* Ba2MgF6 [P-3m1], (10-10) surface, 19.9 Å film: HSE12+SOC electron affinity 0.46 eV
* InAl4As3Sb2 (010) surface [Imm2], 6.3 Å film: HSE12s electron affinity 4.83 eV